With DFT-LDA, we obtain for HfZr4TiSn2 (C2/m) (remark: doubtful: it includes the strain energy of another functional's geometry) an energy of mixing from Zr5TiSn2 and Hf5TiSn2 in the I4/mmm structure of 3.440 meV/atom.